Compound & Symmetry & Functional & Result & measured \\
\hline
ordered InAs0.5P0.5 & P3m1 & SevenNet-0 (machine-learned potential) & G_VRH 23.27 GPa; aggregate Young's modulus Y (VRH) 60.63 GPa; C11 87.10 GPa; C12 38.13 GPa; C13 32.63 GPa; C33 81.29 GPa & - \\
ScInGa2O6 & P-3m1 & SevenNet-l3i5 (machine-learned potential) & G_VRH 74.47 GPa; aggregate Young's modulus Y (VRH) 195.2 GPa; C11 259.8 GPa; C12 134.8 GPa; C13 124.8 GPa; C33 255.1 GPa & - \\
SnSi5Ge6 & Pm & GFN1-xTB (tight binding) & G_VRH 35.30 GPa; aggregate Young's modulus Y (VRH) 91.36 GPa & - \\
In5AlAs4P2 & Pmm2 & PET-OMat-S (machine-learned potential) & G_VRH 29.18 GPa; aggregate Young's modulus Y (VRH) 74.17 GPa; highest phonon frequency at q = 0 for the cell used in the calculation 350.2 cm-1; ΔH_mix relative to In5AlP6 (Pmm2) and In5AlAs6 (Pmm2) 5.717 meV atom⁻¹; Poisson's ratio from the Hill-averaged bulk and shear moduli 0.271; Vickers hardness (empirical model) 4.406 GPa & - \\
Mg4AgAu3 & Im-3m & PET-MAD-S 1.6 (machine-learned potential) & G_VRH 28.52 GPa; aggregate Young's modulus Y (VRH) 76.21 GPa; highest phonon frequency at q = 0 for the cell used in the calculation 261.5 cm-1; ΔH_mix relative to MgAu (Pm-3m) and MgAg (Pm-3m) -12.29 meV atom⁻¹; Poisson's ratio from the Hill-averaged bulk and shear moduli 0.336 & - \\
AgTeSe2 & I4/mmm & revPBE+D3(BJ) & G_VRH 29.43 GPa; aggregate Young's modulus Y (VRH) 78.21 GPa; highest phonon frequency at q = 0 for the cell used in the calculation 171.2 cm-1; Poisson's ratio from the Hill-averaged bulk and shear moduli 0.329; isotropic aggregate VP 3.990 km s⁻¹; shear sound speed (polycrystalline) 2.015 km s⁻¹ & - \\
cesium silver indium chloride double perovskite & - & DFT-PBEsol & G_VRH 12.28 GPa; aggregate Young's modulus Y (VRH) 32.78 GPa; C11 51.55 GPa; C12 23.71 GPa; C44 11.30 GPa; Poisson's ratio from the Hill-averaged bulk and shear moduli 0.334 & - \\
Pt2NiPdSi4 & Pm & PET-OMat-S (machine-learned potential) & G_VRH 63.93 GPa; aggregate Young's modulus Y (VRH) 169.5 GPa; highest phonon frequency at q = 0 for the cell used in the calculation 413.3 cm-1; ΔH_mix relative to PtNiSi2 (Pm) and PtPdSi2 (Pm) 4.116 meV atom⁻¹ & - \\
In3P2As & Imm2 & DFT-PBE & G_VRH 29.62 GPa; aggregate Young's modulus Y (VRH) 75.70 GPa; Poisson's ratio from the Hill-averaged bulk and shear moduli 0.278; Vickers hardness (empirical model) 4.473 GPa; isotropic aggregate VP 4.440 km s⁻¹; shear sound speed (polycrystalline) 2.463 km s⁻¹ & - \\
Pd2PtAu2Ag & Amm2 & PET-OMat-S (machine-learned potential) & G_VRH 41.15 GPa; aggregate Young's modulus Y (VRH) 113.2 GPa; highest phonon frequency at q = 0 for the cell used in the calculation 176.4 cm-1; ΔH_mix relative to Pt3Au2Ag (Amm2) and Pd3Au2Ag (Amm2) -0.749 meV atom⁻¹ & - \\
MgCd2ZnTe2S2 & P1 & PET-OMat-S (machine-learned potential) & G_VRH 17.84 GPa; aggregate Young's modulus Y (VRH) 47.30 GPa; highest phonon frequency at q = 0 for the cell used in the calculation 324.3 cm-1; ΔH_mix relative to MgCd2ZnTe4 (I-4) and MgCd2ZnS4 (I-4) 24.12 meV atom⁻¹; Poisson's ratio from the Hill-averaged bulk and shear moduli 0.326; isotropic aggregate VP 3.865 km s⁻¹ & - \\
ordered Ga0.5Al0.5As0.75P0.25 & Fmm2 & PET-OMat-S (machine-learned potential) & G_VRH 41.21 GPa; aggregate Young's modulus Y (VRH) 102.6 GPa; ΔH_mix relative to GaAlAs2 (P-4m2) and GaAlP2 (P-4m2) 3.588 meV atom⁻¹; Poisson's ratio from the Hill-averaged bulk and shear moduli 0.245; Vickers hardness (empirical model) 6.222 GPa; isotropic aggregate VP 5.476 km s⁻¹ & - \\
scandium aluminate & R32 & SevenNet-l3i5 (machine-learned potential) & G_VRH 95.91 GPa; aggregate Young's modulus Y (VRH) 247.4 GPa; C11 352.6 GPa; C12 154.4 GPa; C13 117.0 GPa; C33 295.5 GPa & ScAlO3 (perovskite, Pnma): shear modulus = 140 GPa (isotropic aggregate) \\
fcc elemental silver & - & EAM (force field) & G_VRH 29.67 GPa; aggregate Young's modulus Y (VRH) 81.30 GPa; C11 124.3 GPa; C12 94.06 GPa; C44 46.47 GPa; Poisson's ratio from the Hill-averaged bulk and shear moduli 0.370 & shear modulus = 30.3 GPa (293 K, isotropic aggregate), Young's modulus = 75.8 GPa (fcc), C11 = 119 GPa (single crystal), C12 = 93.4 GPa (A1, single crystal, 298 K, adiabatic), C44 = 46.1 GPa (single crystal), Poisson's ratio = 0.37 (fcc, 298 K) \\
YSc3HfZrO10 & Cm & SevenNet-0 (machine-learned potential) & G_VRH 54.97 GPa; aggregate Young's modulus Y (VRH) 146.9 GPa; highest phonon frequency at q = 0 for the cell used in the calculation 732.0 cm-1; ΔH_mix relative to Y4HfZrO10 (Amm2) and Sc4HfZrO10 (Amm2) 12.96 meV atom⁻¹; Poisson's ratio from the Hill-averaged bulk and shear moduli 0.336; isotropic aggregate VP 6.870 km s⁻¹ & - \\
W3GeSi5 & Fmm2 & MACE-MPA-0 (machine-learned potential) & G_VRH 188.5 GPa; aggregate Young's modulus Y (VRH) 464.2 GPa; Poisson's ratio from the Hill-averaged bulk and shear moduli 0.231; isotropic aggregate VP 7.255 km s⁻¹; shear sound speed (polycrystalline) 4.290 km s⁻¹; Debye temperature (elastic) 590.3 K & - \\
In3Al3P3SbAs2 & Pm & DFT (r2SCAN) & G_VRH 36.64 GPa; aggregate Young's modulus Y (VRH) 93.08 GPa; highest phonon frequency at q = 0 for the cell used in the calculation 412.4 cm-1; ΔH_mix relative to InAlPAs (Pmm2) and InAlPSb (Pmm2) 6.492 meV atom⁻¹; Poisson's ratio from the Hill-averaged bulk and shear moduli 0.270; Vickers hardness (empirical model) 5.533 GPa & - \\
ordered BaPd2PSb0.5As0.5 & I4mm & MACE-MPA-0 (machine-learned potential) & G_VRH 22.20 GPa; aggregate Young's modulus Y (VRH) 57.52 GPa; highest phonon frequency at q = 0 for the cell used in the calculation 236.5 cm-1; ΔH_mix relative to BaPd2PAs (P4mm) and BaPd2PSb (P4mm) 8.730 meV atom⁻¹ & - \\
In3GaTe2SeS & Cm & MACE-MPA-0+D3(BJ) (machine-learned potential) & G_VRH 13.91 GPa; aggregate Young's modulus Y (VRH) 35.45 GPa; highest phonon frequency at q = 0 for the cell used in the calculation 252.7 cm-1; ΔH_mix relative to In4Te2SeS (Cm) and Ga4Te2SeS (Cm) -2.667 meV atom⁻¹; Poisson's ratio from the Hill-averaged bulk and shear moduli 0.274 & - \\
TaSi3C4 & P-43m & MACE-MPA-0 (machine-learned potential) & G_VRH 80.61 GPa; aggregate Young's modulus Y (VRH) 205.5 GPa; highest phonon frequency at q = 0 for the cell used in the calculation 665.4 cm-1; ΔH_mix relative to SiC (F-43m) and TaC (F-43m) 256.6 meV atom⁻¹; Poisson's ratio from the Hill-averaged bulk and shear moduli 0.275; isotropic aggregate VP 6.757 km s⁻¹ & - \\
ordered In0.5Ga0.5S & P6_3mc & SevenNet-0+D3(BJ) (machine-learned potential) & G_VRH 14.20 GPa; aggregate Young's modulus Y (VRH) 37.33 GPa; C11 82.78 GPa; C12 37.14 GPa; C13 10.24 GPa; C33 44.96 GPa & - \\
CsSnI2Br perovskite & P4/mmm & DFT-PBEsol & G_VRH 8.51 GPa; aggregate Young's modulus Y (VRH) 22.12 GPa; highest phonon frequency at q = 0 for the cell used in the calculation 56.33 cm-1; Poisson's ratio from the Hill-averaged bulk and shear moduli 0.300; isotropic aggregate VP 2.595 km s⁻¹; shear sound speed (polycrystalline) 1.387 km s⁻¹ & - \\
ordered Mg0.2Zn0.8O & R3m & PBEsol+D3(BJ) & G_VRH 31.32 GPa; aggregate Young's modulus Y (VRH) 87.53 GPa; C11 204.7 GPa; C12 117.9 GPa & - \\
PtNiGeSi & P2_1/m & MACE-MPA-0 (machine-learned potential) & G_VRH 56.86 GPa; aggregate Young's modulus Y (VRH) 151.0 GPa & - \\
HfTiGe2Si2 & C2 & SevenNet-l3i5 (machine-learned potential) & G_VRH 64.37 GPa; aggregate Young's modulus Y (VRH) 161.2 GPa & - \\
SnC2Si5 & Cm & MACE-MPA-0 (machine-learned potential) & G_VRH 50.20 GPa; aggregate Young's modulus Y (VRH) 128.7 GPa; highest phonon frequency at q = 0 for the cell used in the calculation 680.5 cm-1; Poisson's ratio from the Hill-averaged bulk and shear moduli 0.282; isotropic aggregate VP 6.638 km s⁻¹; shear sound speed (polycrystalline) 3.659 km s⁻¹ & - \\
In3Al3P3Sb2As & Pmm2 & PET-OMat-S (machine-learned potential) & G_VRH 28.66 GPa; aggregate Young's modulus Y (VRH) 73.17 GPa; highest phonon frequency at q = 0 for the cell used in the calculation 390.7 cm-1; ΔH_mix relative to InAlPAs (Pmm2) and InAlPSb (Pmm2) 9.776 meV atom⁻¹; Poisson's ratio from the Hill-averaged bulk and shear moduli 0.277; Vickers hardness (empirical model) 4.327 GPa & - \\
CoCu & P-6m2 & SevenNet-0 (machine-learned potential) & G_VRH 48.11 GPa; aggregate Young's modulus Y (VRH) 129.8 GPa; C11 226.9 GPa; C12 132.0 GPa; C13 85.80 GPa; C33 231.2 GPa & - \\
CuGaPCl & I2_12_12_1 & SevenNet-l3i5+D3(BJ) (machine-learned potential) & G_VRH 14.59 GPa; aggregate Young's modulus Y (VRH) 39.11 GPa & - \\
In3PAs2 & C222_1 & DFT-PBEsol & G_VRH 28.11 GPa; aggregate Young's modulus Y (VRH) 72.90 GPa; Poisson's ratio from the Hill-averaged bulk and shear moduli 0.296; Vickers hardness (empirical model) 4.245 GPa; isotropic aggregate VP 4.257 km s⁻¹; shear sound speed (polycrystalline) 2.290 km s⁻¹ & - \\
PdPb4 & Ccce & PET-MAD-S 1.6 (machine-learned potential) & G_VRH 11.84 GPa; aggregate Young's modulus Y (VRH) 32.40 GPa; highest phonon frequency at q = 0 for the cell used in the calculation 121.9 cm-1; Poisson's ratio from the Hill-averaged bulk and shear moduli 0.369; isotropic aggregate VP 2.265 km s⁻¹; shear sound speed (polycrystalline) 1.033 km s⁻¹ & - \\
Cd2HgS2Se & Cm & Stillinger-Weber (force field) & G_VRH 31.97 GPa; aggregate Young's modulus Y (VRH) 81.42 GPa; Poisson's ratio from the Hill-averaged bulk and shear moduli 0.274; isotropic aggregate VP 4.106 km s⁻¹; shear sound speed (polycrystalline) 2.292 km s⁻¹; Debye temperature (elastic) 256.9 K & - \\